Computed values

rhombohedral ZnAlAsS (No. 160) / r2SCAN's bands fitted to HSE06's (with spin-orbit coupling) / energy gap Eg of the band structure used, at the HSE06+SOC level 2.17 eV
ZnGa2S4 (P-42m) / r2SCAN's bands fitted to HSE06's (with spin-orbit coupling) / energy gap Eg of the band structure used, at the HSE06+SOC level 3.14 eV
Zn3Te2Se (Cc) / r2SCAN's bands fitted to HSE06's (with spin-orbit coupling) / energy gap Eg of the band structure used, at the HSE06+SOC level 1.84 eV
monoclinic Bi2AlSe4Br (No. 12) / r2SCAN's bands fitted to HSE06's (with spin-orbit coupling) / energy gap Eg of the band structure used, at the HSE06+SOC level 1.56 eV
tetragonal BaSr3Bi2O (No. 107) / r2SCAN's bands fitted to HSE06's (with spin-orbit coupling) / energy gap Eg of the band structure used, at the HSE06+SOC level 0.68 eV
β-potassium silyl / r2SCAN's bands fitted to HSE06's (with spin-orbit coupling) / energy gap Eg of the band structure used, at the HSE06+SOC level 3.30 eV
Ca3SnSe4 (R-3m), temperature: 600, bands: hse06, carriers: electrons, doping: 19 / r2SCAN's bands fitted to HSE06's (with spin-orbit coupling) / energy gap Eg of the band structure used, at the HSE06+SOC level 1.99 eV
tetragonal AgZn2GaS4 (No. 121) / r2SCAN's bands fitted to HSE06's (with spin-orbit coupling) / energy gap Eg of the band structure used, at the HSE06+SOC level 2.72 eV
Cu2MgGeTe4 (I-42m) / r2SCAN's bands fitted to HSE06's (with spin-orbit coupling) / energy gap Eg of the band structure used, at the HSE06+SOC level 0.71 eV
xenotime-type lutetium orthoarsenate / r2SCAN's bands fitted to HSE06's (with spin-orbit coupling) / energy gap Eg of the band structure used, at the HSE06+SOC level 6.00 eV
stannite CuZn2InSe4 / r2SCAN's bands fitted to HSE06's (with spin-orbit coupling) / energy gap Eg of the band structure used, at the HSE06+SOC level 1.52 eV
orthorhombic stannous sulfide (SnS) (No. 62) / r2SCAN's bands fitted to HSE06's (with spin-orbit coupling) / energy gap Eg of the band structure used, at the HSE06+SOC level 0.91 eV
hexagonal Mg8ZnN6 (No. 193) / r2SCAN's bands fitted to HSE06's (with spin-orbit coupling) / energy gap Eg of the band structure used, at the HSE06+SOC level 2.19 eV
monoclinic CuBeGaSe3 (No. 8) / r2SCAN's bands fitted to HSE06's (with spin-orbit coupling) / energy gap Eg of the band structure used, at the HSE06+SOC level 1.83 eV
monoclinic SrP2 (No. 14) / r2SCAN's bands fitted to HSE06's (with spin-orbit coupling) / energy gap Eg of the band structure used, at the HSE06+SOC level 1.44 eV
rhombohedral LaGaSe2 (No. 166), temperature: 600, bands: hse06, carriers: holes, doping: 19 / r2SCAN's bands fitted to HSE06's (with spin-orbit coupling) / energy gap Eg of the band structure used, at the HSE06+SOC level 1.53 eV